Calculated properties

Q: What does DFT-HSE06 give for ordered Ga0.5Al0.5Sb in I-42d, tetragonal?
A: The calculated energy band gap is 1.43 eV.

Q: What does r2SCAN+U give for WCa2O5 in P21, monoclinic (temperature: 300)?
A: The largest eigenvalue of κ_lat (r2SCAN+U, phonon BTE, T = 300 K) is 2.85 W/m·K, the directionally averaged isotopically pure lattice thermal conductivity κ_lat at 300 K from the Boltzmann transport equation with r²SCAN+U is 2.49 W/m·K, the relative weight of four-phonon processes in the scattering of heat-conducting phonons at 300 K (r2SCAN+U Boltzmann transport) is 9.8 %, the phonon mean free path at 50% cumulative lattice thermal conductivity at 300 K (BTE, r2SCAN+U) is 16.3 nm, the κL along a at 300 K (BTE, r2SCAN+U) is 2.83 W/m·K and the b-axis κL at 300 K from the phonon BTE with r2SCAN+U is 2.46 W/m·K.

Task: estimate the DFT-r2SCAN result for GaScSrBaO5 in C2, monoclinic.
Answer: rigidity modulus 61 GPa and Young's modulus of elasticity 156 GPa

Q: What does DFT-r2SCAN give for ordered Cd0.5Zn0.5Ga in P42/mnm, tetragonal?
A: The density ρ is 6.50 g cm⁻³, the decomposition energy (negative if stable) is 159 meV atom⁻¹, the atomisation energy per atom is 1.90 eV/atom and the DOS(EF) is 0.32 per eV per atom.

Task: estimate the Boltzmann equation in the hybrid HSE06 result for HfVB2O6 in R-3, rhombohedral (temperature: 300, grain: 50) (remark: without scattering by spins).
Answer: average lattice thermal conductivity at 300 K from the Boltzmann transport equation (HSE06) 11.58 W/m·K, smallest eigenvalue of κ_lat (HSE06, phonon BTE, T = 300 K) 9.76 W/m·K, anisotropy factor κ_lat(max)/κ_lat(min) at T = 300 K from the BTE with the HSE06 hybrid functional 1.28 and directionally averaged HSE06 κL at 300 K with 50 nm grains 5.2 W/m·K

Q: What does r2SCAN+U give for WSi2O6 in C2/c?
A: The phonon mean free path at 50% cumulative lattice thermal conductivity at 300 K (BTE, r2SCAN+U) is 17.2 nm and the relative weight of four-phonon processes in the scattering of heat-conducting phonons at 300 K (r2SCAN+U Boltzmann transport) is 14.0 %.

Task: estimate the AMSET (on r2SCAN's bands) result for InBa2SbO6 in Fm-3m, cubic (wavelength: 266, thickness: 1200, diameter: 40, bias: 3, gap: HSE06, bands: semilocal).
Answer: photodiode electron mobility μn 142.2 cm2/V·s and hole mobility in the photodiode 4.8 cm2/V·s

Q: What does DFT-r2SCAN give for PbP in I4mm?
A: The root-mean-square Fermi speed ⟨v_F²⟩^(1/2) is 12.41 10⁵ m/s, the plasma frequency for light polarized along a is 8.20 eV, the ωp,b is 8.20 eV and the plasma frequency ωp along c is 2.27 eV.

Task: estimate the DFT-r2SCAN result for the (100) IrFeSb5Te surface in C2/m, monoclinic (no spin).
Answer: surface energy per unit area 0.86 J/m²

Task: estimate the r2SCAN+rVV10 result for BiNF in R3m (no spin).
Answer: calculated energy band gap 0.00 eV

Task: estimate the DFT-r2SCAN result for the (10-11) Zn17Y2 surface in R-3m, rhombohedral.
Answer: electron work function 4.06 eV

Task: estimate the r2SCAN+rVV10 result for ordered AgCu2TaTe0.5Se3.5 in Pm, monoclinic.
Answer: ΔHf -0.49 eV/atom